DFT results

Within RPBE on rescaled rev-vdW-DF2 geometries, a single Ti-for-Al substitution 2.2 Å under the mixed Al–Ir termination of IrAl(110) (remark: the same calculation in rev-vdW-DF2 missed its lab check on pure metals) is found to have a Ti-for-Al substitution energy vs. solid titanium and aluminum of -0.28 eV and an impurity segregation energy, E(this site) − E(same site type 4.4 Å deep) of -0.29 eV. Within RPBE on rescaled rev-vdW-DF2 geometries, O in place of one Si atom 0.3 Å below the Si-terminated C49-TiSi2(021) surface (axes a < c < b, O relaxes off the site) (remark: the same calculation in rev-vdW-DF2 missed its lab check on pure metals; the real surface would probably be partly covered by its own adatoms) is found to have a reaction energy for substituting O for Si, consuming H$_2$O(g) and releasing H$_2$(g) and Si(s) of -0.54 eV and an impurity segregation energy, E(this site) − E(same site type 5.1 Å deep) of -2.91 eV. Within BEEF-vdW on rescaled rev-vdW-DF2 geometries, H in place of one Al atom in the top plane of the Al/Ni-terminated NiAl(110) surface (H sits at the side of the vacancy, whose formation is included) (remark: the same calculation in rev-vdW-DF2 missed its lab check on pure metals) is found to have a substitution energy (H taken from gaseous ½ H2, Al returned to solid Al) of 1.89 eV and an impurity segregation energy, E(this site) − E(same site type 4.2 Å deep) of -0.87 eV. Al/Ru-terminated RuAl(110) with one Ru atom in the outermost plane replaced by Si was studied in RPBE on rescaled rev-vdW-DF2 geometries (remark: the same calculation in rev-vdW-DF2 missed its lab check on pure metals), where its Si-for-Ru substitution energy vs. solid silicon and ruthenium equals -0.62 eV and its impurity segregation energy, E(this site) − E(same site type 4.2 Å deep) equals -1.37 eV. Within RPBE on rescaled rev-vdW-DF2 geometries, O in place of one Ti atom 1.3 Å below the Al-terminated Al3Ti(110) surface (O relaxes off the site) (remark: the same calculation in rev-vdW-DF2 missed its lab check on pure metals; metastable, as the impurity lies lower away from the site) is found to have a reaction energy for substituting O for Ti, consuming H$_2$O(g) and releasing H$_2$(g) and Ti(s) of 1.17 eV and an impurity segregation energy, E(this site) − E(same site type 4.0 Å deep) of -0.56 eV. Within RPBE on rescaled rev-vdW-DF2 geometries, Ru_Si in PtSi(011) (Si termination, depth 3.1 Å) (lattice parameters b < a < c) (remark: the same calculation in rev-vdW-DF2 missed its lab check on pure metals) is found to have a Ru-for-Si substitution energy vs. solid ruthenium and silicon of 2.23 eV and an impurity segregation energy, E(this site) − E(same site type 5.1 Å deep) of -0.10 eV. Within rev-vdW-DF2, Cl in place of one Mo atom 0.7 Å below the stepped Mo(321) surface (Cl relaxes off the site) (remark: this method missed its lab check on pure metals; run without spin, though it may be magnetic; metastable, as the impurity lies lower away from the site) is found to have an incorporation energy of Cl in place of Mo (Cl supplied by gaseous HCl minus ½ H$_2$, displaced atom going to crystalline Mo) of -0.78 eV and an impurity segregation energy, E(this site) − E(same site type 4.0 Å deep) of -4.39 eV. Ir substituting for one W atom in the first layer of the W(110) surface was studied in r2SCAN+rVV10 on rescaled rev-vdW-DF2 geometries (remark: the same calculation in rev-vdW-DF2 missed its lab check on pure metals), where its Ir-for-W substitution energy vs. solid iridium and tungsten equals -0.59 eV and its impurity segregation energy, E(this site) − E(same site type 4.4 Å deep) equals -1.36 eV. Within BEEF-vdW on rescaled rev-vdW-DF2 geometries, F substituting for one Ru atom at a depth of 2.2 Å in Ru/Si-terminated RuSi(110) (CsCl structure) (optimized geometry has F off its nominal site) (remark: the same calculation in rev-vdW-DF2 missed its lab check on pure metals; metastable, as the impurity lies over 1 eV lower away from the site) is found to have an incorporation energy of F in place of Ru (F supplied by gaseous HF minus ½ H$_2$, displaced atom going to crystalline Ru) of 3.74 eV and an impurity segregation energy, E(this site) − E(same site type 4.2 Å deep) of -0.56 eV. Within RPBE on rescaled rev-vdW-DF2 geometries, the Mg_Cu defect 1.0 Å beneath the Al-terminated (001) surface of θ-CuAl$_2$ (remark: the same calculation in rev-vdW-DF2 missed its lab check on pure metals) is found to have a Mg-for-Cu substitution energy vs. solid magnesium and copper of 1.07 eV and an impurity segregation energy, E(this site) − E(same site type 3.5 Å deep) of -0.57 eV. Within RPBE on rescaled rev-vdW-DF2 geometries, Ti substituting for one Ru atom in the first layer of the Ru(10$\bar{1}$0) surface (remark: the same calculation in rev-vdW-DF2 missed its lab check on pure metals) is found to have a Ti-for-Ru substitution energy vs. solid titanium and ruthenium of -1.54 eV and an impurity segregation energy, E(this site) − E(same site type 4.6 Å deep) of -0.49 eV. Within rev-vdW-DF2, Ga in place of one Ir atom 4.4 Å below the Ir(111) surface (remark: this method missed its lab check on pure metals) is found to have a substitution energy of Ga for Ir (Ga referenced to gas-phase GaH$_3$ minus 3/2 H$_2$, Ir to solid Ir) of -1.60 eV. substitutional Ti at the Si site 2.5 Å below the Ni/Si-terminated NiSi(111) surface (lattice parameters b < a < c) was studied in rev-vdW-DF2 (remark: this method missed its lab check on pure metals), where its Ti-for-Si substitution energy vs. solid titanium and silicon equals 0.34 eV and its impurity segregation energy, E(this site) − E(same site type 4.9 Å deep) equals -0.20 eV. Within BEEF-vdW on rescaled rev-vdW-DF2 geometries, Si-terminated IrSi(011) with one Ir atom 3.5 Å below the surface replaced by Mo (lattice parameters b < a < c) (remark: the same calculation in rev-vdW-DF2 missed its lab check on pure metals) is found to have a Mo-for-Ir substitution energy vs. solid molybdenum and iridium of 1.34 eV. Within BEEF-vdW on rescaled rev-vdW-DF2 geometries, Si in place of one N atom 4.8 Å below the N-terminated ε-TaN(10-11) surface (remark: the same calculation in rev-vdW-DF2 missed its lab check on pure metals) is found to have a substitution energy (Si taken from solid Si, N returned to gaseous NH3 minus 3/2 H2) of 5.31 eV. Within r2SCAN+rVV10 on rescaled rev-vdW-DF2 geometries, Ge in place of one Si atom 0.6 Å below the Si-terminated hexagonal MoSi2(10-11) surface (remark: the same calculation in rev-vdW-DF2 missed its lab check on pure metals) is found to have a Ge-for-Si substitution energy vs. solid germanium and silicon of -0.03 eV and an impurity segregation energy, E(this site) − E(same site type 4.5 Å deep) of -0.69 eV. Within rev-vdW-DF2, Ga_Si in NbSi$_2$(10$\bar{1}$2) (Si termination, depth 0.4 Å) (remark: this method missed its lab check on pure metals) is found to have a substitution energy of Ga for Si (Ga referenced to gas-phase GaH$_3$ minus 3/2 H$_2$, Si to solid Si) of -1.37 eV and an impurity segregation energy, E(this site) − E(same site type 4.1 Å deep) of -0.42 eV. Within rev-vdW-DF2, Br_Si in NiSi$_2$(111) (Si termination, depth 3.0 Å) (remark: this method missed its lab check on pure metals) is found to have an incorporation energy of Br in place of Si (Br supplied by gaseous HBr minus ½ H$_2$, displaced atom going to crystalline Si) of 3.00 eV and an impurity segregation energy, E(this site) − E(same site type 4.6 Å deep) of -0.09 eV. Sn in place of one Al atom 5.3 Å below the Al-terminated Al3Ta(110) surface was studied in rev-vdW-DF2 (remark: this method missed its lab check on pure metals), where its energy to substitute tin for aluminum, with solid α-tin and solid aluminum as reservoirs equals 1.06 eV. Within RPBE on rescaled rev-vdW-DF2 geometries, P_Si in TaSi$_2$(10$\bar{1}$2) (Si termination, depth 0.4 Å) (remark: the same calculation in rev-vdW-DF2 missed its lab check on pure metals) is found to have a substitution energy of P for Si (P referenced to gas-phase PH$_3$ minus 3/2 H$_2$, Si to solid Si) of -0.65 eV and an impurity segregation energy, E(this site) − E(same site type 4.2 Å deep) of -0.76 eV. Within DFT (r2SCAN), substitutional Na on the Ti site in amorphous Ti$_{42}$C$_{17}$N$_{41}$ (unweighted average over sites) (remark: not checked against measurements; a learned potential made the glass) is found to have a ΔE$_{sub}$, reference: bulk Na, bulk Ti of 3.68 eV. substitutional In at the Sc site 4.9 Å below the Al/Sc-terminated Al$_3$Sc(111) surface was studied in BEEF-vdW on rescaled rev-vdW-DF2 geometries (remark: the same calculation in rev-vdW-DF2 missed its lab check on pure metals), where its substitution energy of In for Sc (In referenced to gas-phase InH$_3$ minus 3/2 H$_2$, Sc to solid Sc) equals 1.52 eV. Al in place of one Si atom in the top plane of the Si-terminated MnP-type RhSi(011) surface (lattice parameters b < a < c) was studied in BEEF-vdW on rescaled rev-vdW-DF2 geometries (remark: the same calculation in rev-vdW-DF2 missed its lab check on pure metals), where its Al-for-Si substitution energy vs. solid aluminum and silicon equals 0.04 eV and its impurity segregation energy, E(this site) − E(same site type 4.2 Å deep) equals -0.15 eV. Within r2SCAN+rVV10 on rescaled rev-vdW-DF2 geometries, substitutional Ga at the Si site 4.4 Å below the Co/Si-terminated CoSi(100) surface (remark: the same calculation in rev-vdW-DF2 missed its lab check on pure metals; the slab may have a lower magnetic state; the clean slab may be magnetic) is found to have a substitution energy of Ga for Si (Ga referenced to gas-phase GaH$_3$ minus 3/2 H$_2$, Si to solid Si) of -0.78 eV. Al_Si in CoSi$_2$(111) (Si termination, depth 6.1 Å) was studied in r2SCAN+rVV10 on rescaled rev-vdW-DF2 geometries (remark: the same calculation in rev-vdW-DF2 missed its lab check on pure metals; the thin clean slab is slightly more stable with its upper planes slid), where its Al-for-Si substitution energy vs. solid aluminum and silicon equals 0.25 eV. Within DFT (r2SCAN), substitutional Y on the Ta site in amorphous Ru$_{50}$Ta$_{50}$ (unweighted average over sites) (remark: not checked against measurements; a learned potential made the glass; only 2 sites gave a value) is found to have a ΔE$_{sub}$, reference: bulk Y, bulk Ta of 0.84 eV. Within RPBE on rescaled rev-vdW-DF2 geometries, one Si atom filling a monovacancy 1.8 Å beneath the Cu(100) surface (remark: the same calculation in rev-vdW-DF2 missed its lab check on pure metals) is found to have a Si-for-Cu substitution energy vs. solid silicon and copper of -0.14 eV and an impurity segregation energy, E(this site) − E(same site type 5.4 Å deep) of 0.10 eV. Within RPBE on rescaled rev-vdW-DF2 geometries, Si in place of one Rh atom 5.2 Å below the Rh(110) surface (remark: the same calculation in rev-vdW-DF2 missed its lab check on pure metals) is found to have a Si-for-Rh substitution energy vs. solid silicon and rhodium of -1.35 eV. Within PBEsol on r2SCAN geometries, substitutional W on the Ta site in amorphous Ta$_{50}$C$_{25}$N$_{25}$ (unweighted average over sites) (remark: not checked against measurements; a learned potential made the glass) is found to have a ΔE$_{sub}$, reference: bulk W, bulk Ta of 1.13 eV. substitutional Ru on one Si site 2.5 Å below the Si-terminated (112) surface of tetragonal WSi$_2$ was studied in BEEF-vdW on rescaled rev-vdW-DF2 geometries (remark: the same calculation in rev-vdW-DF2 missed its lab check on pure metals), where its Ru-for-Si substitution energy vs. solid ruthenium and silicon equals 1.79 eV and its impurity segregation energy, E(this site) − E(same site type 4.4 Å deep) equals -0.60 eV. Within r2SCAN+rVV10 on rescaled rev-vdW-DF2 geometries, Ni-substituted RhAl(110) (one Al replaced in the terminating Al/Rh plane) (remark: the same calculation in rev-vdW-DF2 missed its lab check on pure metals) is found to have an energy of substituting an atom from ferromagnetic solid nickel for aluminum, with the removed atom going to solid aluminum of 2.54 eV and an impurity segregation energy, E(this site) − E(same site type 4.3 Å deep) of 0.14 eV. Within BEEF-vdW on rescaled rev-vdW-DF2 geometries, Mo in place of one N atom 4.3 Å below the TiN(100) surface (optimized geometry has Mo off its nominal site) (remark: the same calculation in rev-vdW-DF2 missed its lab check on pure metals) is found to have a substitution energy (Mo taken from solid Mo, N returned to gaseous NH3 minus 3/2 H2) of 9.51 eV.